Computed values

fluorine-terminated m-HfO$_{2}$($\bar{1}$11) with a F surface density of 18.3 nm⁻², reaction Hf* + F* + CH3COOH(g) → Hf(CH3COO)* + HF(g) at a top Hf atom (originally bonded to 6 F; already out on the surface, 6.3 Å from its lattice site), in a rebuilt form of the surface, 1.31 nm² cell
functional: ωB97M-V//r²SCAN+rVV10
remark: not checked against measurements; the surface has many rebuilt forms, and lower ones may exist; the surface is metastable, as it has a lower form
energy change on ligand uptake: -0.68 eV

ScF3(100) at its sixfold site, reaction Sc(CO)* + CO(g) → Sc(CO)2* at a top Sc atom (originally bonded to 6 F), 1.62 nm² cell
functional: RPBE//r²SCAN+rVV10
remark: not checked against measurements; a state may be metastable
energy change on ligand uptake: 2.01 eV

α-AlF3(01-12) with one added AlF3 unit, reaction Al(N2H4)* + N2H4(g) → Al(N2H4)2* at the added Al atom (originally bonded to 5 F), 1.92 nm² cell
functional: ωB97M-V//r²SCAN+rVV10
remark: not checked against measurements; a state may be metastable
energy change on ligand uptake: -1.84 eV

AlN(0001) with 75 % F coverage relative to top-layer Al, reaction Al(OCH3)* + F* + CH3OH(g) → Al(OCH3)2* + HF(g) at a top Al atom (originally bonded to 3 N and 3 F), 1.33 nm² cell
functional: ωB97M-V//r²SCAN+rVV10
remark: not checked against measurements; a state may be metastable; the polar slab has an unscreened field
energy change on ligand uptake: -0.14 eV

GaN(0001) with 75 % Cl coverage relative to top-layer Ga, reaction Ga* + Cl* + HBr(g) → GaBr* + HCl(g) at a top Ga atom (originally bonded to 3 N and 2 Cl), 1.05 nm² cell
functional: r²SCAN+rVV10
remark: not checked against measurements; the polar slab has an unscreened field
energy change on ligand uptake: -0.14 eV

(111) BaF$_{2}$ surface, reaction Ba(OCH3)* + F* + CH3OH(g) → Ba(OCH3)2* + HF(g) at a top Ba atom (originally bonded to 7 F), 1.48 nm² cell
functional: HSE06-D3(BJ)//r²SCAN+rVV10
remark: not checked against measurements
energy change on ligand uptake: 0.81 eV

CuCl2(001), reaction Cu* + Cl* + Hdmae(g) → Cu(dmae)* + HCl(g) (dmae = 2-dimethylaminoethoxide) at a top Cu atom (originally bonded to 4 Cl), 1.67 nm² cell
functional: r²SCAN+rVV10
remark: not checked against measurements; a lower magnetic state may exist
energy change on ligand uptake: 0.09 eV

fluorinated α-Al$_{2}$O$_{3}$(0001), θ(F) = 15.3 nm⁻², reaction Al(OiPr)* + F* + iPrOH(g) → Al(OiPr)2* + HF(g) at a top Al atom (originally bonded to 3 O and 3 F), 1.37 nm² cell
functional: rev-vdW-DF2//r²SCAN+rVV10
remark: not checked against measurements; a state may be metastable
energy change on ligand uptake: 0.95 eV

(110) ZnF$_{2}$ surface, reaction Zn* + THF(g) → Zn(THF)* at a top Zn atom (originally bonded to 5 F), 1.65 nm² cell
functional: ωB97M-V//r²SCAN+rVV10
remark: not checked against measurements
energy change on ligand uptake: -1.48 eV

GaF3(01-12) at its fivefold site, reaction Ga* + en(g) → Ga(en)* (en = ethylenediamine) at a top Ga atom (originally bonded to 5 F), 2.01 nm² cell
functional: rev-vdW-DF2//r²SCAN+rVV10
remark: not checked against measurements
energy change on ligand uptake: -3.13 eV

(111)-oriented β-PbF$_{2}$ surface, reaction Pb* + F* + HI(g) → PbI* + HF(g) at a top Pb atom (originally bonded to 7 F), 1.35 nm² cell
functional: ωB97M-V//r²SCAN+rVV10
remark: not checked against measurements; may include a rearrangement of the surface
energy change on ligand uptake: -0.72 eV

β-Si$_{3}$N$_{4}$(0001) facet functionalized with F at 6.0/nm² and NH at 6.0/nm², reaction Si* + F* + CH3SH(g) → Si(SCH3)* + HF(g) at a top Si atom (originally bonded to 3 N and 1 F), 1.50 nm² cell
functional: r²SCAN+rVV10
remark: not checked against measurements
energy change on ligand uptake: 0.97 eV